With DFT-LDA, we obtain for monoclinic Hf4AgCu (space group C2/m, No. 12) a DOS within ~0.2 eV of EF of 0.487 states/eV per atom. With DFT (PBE), we obtain for the (001) surface of CoFe (space group Imma) (15.9 Å film) a DOS within ~0.2 eV of EF of 0.767 states/eV per atom, a spin polarization near the Fermi level of -56.81 % and a highest spin moment of any atom of 2.815 μB. With SCC-DFTB (tight binding), we obtain for a (0001) slab of rhombohedral silver (space group R-3m, No. 166) (7.0 Å slab) a DOS within ~0.2 eV of EF of 0.380 states/eV per atom. With DFT (PBEsol), we obtain for a (1 1 0) slab of tetragonal Zr2PtZn (space group P4mm, No. 99) (4.7 Å slab) a DOS within ~0.2 eV of EF of 0.906 states/eV per atom. With DFT (PBEsol), we obtain for a (11-20) slab of rhombohedral CoPd (space group R-3m, No. 166) (9.2 Å slab) a DOS within ~0.2 eV of EF of 1.267 states/eV per atom and a highest spin moment of any atom of 2.060 μB. Calculations on a (1 0 0) slab of orthorhombic RuPtO4 (space group Cmmm, No. 65) (9.7 Å slab) with DFT (PBE) yield a DOS within ~0.2 eV of EF of 0.579 states/eV per atom, a spin polarization near the Fermi level of 7.90 % and a highest spin moment of any atom of 0.267 μB. With PBE+D3(BJ), we obtain for a (0 1 0) slab of orthorhombic AuAg (space group Pmmn, No. 59) (10.1 Å slab) a DOS within ~0.2 eV of EF of 0.274 states/eV per atom. With DFT (PBE), we obtain for a (0 1 0) slab of orthorhombic ZrTiSi2 (space group Pmc2_1, No. 26) (15.4 Å slab) a DOS within ~0.2 eV of EF of 0.631 states/eV per atom. With LDA (VWN), we obtain for a (0 0 1) slab of orthorhombic Fe2RhCo (space group Cmcm, No. 63) (8.3 Å slab) a DOS within ~0.2 eV of EF of 0.844 states/eV per atom, a spin polarization near the Fermi level of -60.80 % and a highest spin moment of any atom of 2.998 μB. With DFT-LDA, we obtain for a (0001) film of Fe3Co2 (about 8 Å thick ({111} on the underlying cubic axes), with Mn for the outermost Co) a DOS within ~0.2 eV of EF of 1.395 states/eV per atom, a spin polarization near the Fermi level of -38.00 % and a highest spin moment of any atom of 3.644 μB. Calculations on a (1 0 1) slab of tetragonal ditantalum silicide (space group I4/mcm, No. 140) (9.7 Å slab) with DFT (PBE) yield a DOS within ~0.2 eV of EF of 0.798 states/eV per atom. Calculations on a (0 0 1) slab of cubic iron (space group Fm-3m, No. 225) (5.1 Å slab) with DFT (PBEsol) (remark: doubtful) yield a DOS within ~0.2 eV of EF of 2.627 states/eV per atom. With DFT-LDA, we obtain for a (1 1 0) slab of cubic molybdenum (space group Im-3m, No. 229) (8.9 Å slab) a DOS within ~0.2 eV of EF of 0.907 states/eV per atom. With DFT (PBEsol), we obtain for a (1 1 0) slab of CsCl-type ruthenium monosilicide (8.3 Å slab) a DOS within ~0.2 eV of EF of 0.436 states/eV per atom. Calculations on a (11-20) slab of rhombohedral NbVCO (space group R3m, No. 160) (6.1 Å slab) with DFT (PBEsol) yield a DOS within ~0.2 eV of EF of 0.606 states/eV per atom. Calculations on the (111) surface of PtAg3 (space group Pm-3m) (6.9 Å film) with DFT (PBE) (remark: doubtful) yield a DOS within ~0.2 eV of EF of 0.261 states/eV per atom.